First-principles data

- amorphous In2O3, O atom (bonded to 4 In; 2.74 Å from the defect) at an O vacancy (charge +2; the missing O was bonded to 4 In; nearest metals In at 2.3 Å, In at 2.5 Å, In at 2.5 Å, In at 2.6 Å and In at 3.1 Å): LAK on r²SCAN geometries (remark: such values missed their lab check; a learned potential made the glass) quadrupole coupling C_Q of ¹⁷O -2.17 MHz
- CH$_3$OH* → CH$_3$* + OH* on Al/Ir-terminated IrAl(110): RPBE//rev-vdW-DF2 activation barrier from the adsorbed reactant 1.71 eV, energy of the transition state relative to the gas-phase reactant 1.46 eV
- 4H-SiC (P63mc), interstitial N next to interstitial O, in its lowest form at each charge: HSE06 (remark: not checked against measurements) change in formation energy at a hydrostatic volume change of -1.5% (charge +2, Fermi level at the valence band top) 376 meV, change in formation energy at a hydrostatic volume change of +1.5% (charge +2, Fermi level at the valence band top) -362 meV, change in formation energy at -2% biaxial strain in the (001) plane (charge +2, Fermi level at the valence band top) 644 meV, change in formation energy at +2% biaxial strain in the (001) plane (charge +2, Fermi level at the valence band top) -280 meV, change in formation energy at -1% strain under uniaxial stress along [100] in the most favourable orientation (charge +2, Fermi level at the valence band top) 149 meV, change in formation energy at +1% strain under uniaxial stress along [100] in the most favourable orientation (charge +2, Fermi level at the valence band top) -61 meV
- Hf(OiPr)4 adsorbed on β-Si3N4(0001) with 6.0 NH2 and 6.0 NH per nm², adsorbed without dissociation, 0.67/nm²: RPBE-D3//r²SCAN+rVV10 (remark: not checked against measurements; counts from the monomer, though the vapour can be largely dimers) adsorption energy (negative if bound) -1.40 eV
- amorphous MoO$_3$ slab with a surface OH density of 4.1 per nm², modeling the native oxide on molybdenum, reaction H2 → H* + H*, surface cell area 1.46 nm², p = 10 Pa: transition-state theory on r²SCAN+rVV10 (remark: this method missed its lab check on barriers; one patch of a glass that a learned potential made; with estimated vibrations) log10 of the prefactor of the reaction from the adsorbed state in s⁻¹ (250 °C) 11.0, log10 of the rate constant of the reaction from the adsorbed state in s⁻¹ (250 °C) -4.8
- scission of CH$_3$CCH$_3$* into CH$_3$CCH$_2$* and H* on γ-TiAl(110) terminated by Al: harmonic transition-state theory on RPBE//rev-vdW-DF2 log10 of the forward rate constant in s⁻¹ (200 °C) 1.2, log10 of the forward rate constant in s⁻¹ (300 °C) 3.3, log10 of the forward rate constant in s⁻¹ (400 °C) 4.8, log10 of the backward rate constant in s⁻¹ (300 °C, per site at unit coverages) 1.8
- amorphous SiO2 with 4.1 OH per nm², reaction O-H* + Ru(dmbd)(CO)3 → O-Ru(CO)3(dmbd·H)* (Ru(dmbd)(CO)3 = tricarbonyl(2,3-dimethylbutadiene)ruthenium) at a full inhibitor layer of butylphosphonic acid (bound by BuPO3H2 + OH* → PC4H10O3* + H2O; 3.4 per nm²), 1.45 nm² cell, gas at 10 Pa: transition-state theory on rev-vdW-DF2//r²SCAN+rVV10 (remark: not checked against measurements; from a constrained structure, not a true saddle; one patch of a glass that a learned potential made; the slab has a lower form; with estimated vibrations) log10 of the rate constant of the reaction from the adsorbed state in s⁻¹ (250 °C) -38.6
- prereaction complex for gas-phase formation of Ru(C$_2$H$_5$)(C$_6$H$_6$)I from Ru(C$_6$H$_6$) and CH$_3$CH$_2$I by oxidative addition (OA), triplet state: PBE0-D3(BJ)//ωB97X-D3(BJ) (ωB97X-V for some structures) (remark: not checked against measurements) enthalpy at 298 K relative to the separated reactants -97.2 kJ/mol
- the Σ7 (321)[-111] symmetric tilt grain boundary in bcc W, pulled along its normal at 0 K with the lateral lattice held, 60-site bicrystal 5.5 Å across at its narrowest with boundaries 13 Å apart, 520 eV cutoff: r²SCAN (remark: not checked against measurements; usually a few % past an instability) ideal tensile strength (the highest normal stress) 32.9 GPa
- gaseous TiF3(NMe2), name: (dimethylamido)trifluorotitanium: ωB97X-D3(BJ) zero-point energy 2.438 eV
- epitaxial two-monolayer Cu film constrained to the in-plane lattice of its Co(0001) substrate: RPBE (remark: the added element's arrangement is assumed) d-band centre of top-layer Cu relative to the Fermi level -2.49 eV
- inward hopping of H at the Ir (111) facet, hydrogen coverage 1.7 nm⁻², from the most favorable site at most 2.15 Å beneath the surface to the most favorable one 2.15–4.3 Å beneath it, neglecting quantum tunneling: r²SCAN+rVV10 + harmonic transition-state theory on rescaled rev-vdW-DF2 geometries and vibrations log10 of the rate constant in s⁻¹ (200 °C) 8.9, log10 of the rate constant in s⁻¹ (300 °C) 9.7, log10 of the rate constant in s⁻¹ (400 °C) 10.2